DFT results

WPd2Ag [P4/mmm], +0.75% biaxial strain in the (001) plane by EAM (force field) => V/N 16.5 Å^3/atom
tetragonal Sc₂SnO₂ [I4/mmm] by r2SCAN meta-GGA => V/N 17.1 Å^3/atom
tetragonal WGe₂ [I4/mmm] by optB88-vdW => V/N 15.9 Å^3/atom
monoclinic Ni₄MgSb [C2/m] by r²SCAN+rVV10 => V/N 12.7 Å^3/atom